Calculations on an O atom (neighbours Ga at 1.90 Å (which has 4 O), Ga at 1.91 Å (4 O), Zn at 2.06 Å (4 O); 2.42 Å from the defect) at interstitial H (charge 0; as H on metal; nearest metals Zn at 1.6 Å, In at 2.0 Å, Zn at 2.5 Å, Zn at 2.7 Å and Ga at 3.0 Å) in amorphous form of InGaZnO₄ with HSE06 on r2SCAN geometries (remark: a learned potential made the glass; the structure isn't a minimum in HSE06; this form is never the stable one in HSE06) yield a spin-up minus spin-down s-electron count in the atomic PAW sphere of 0.005 electrons and a p-electron spin moment of the atom within its PAW sphere of 0.123 electrons.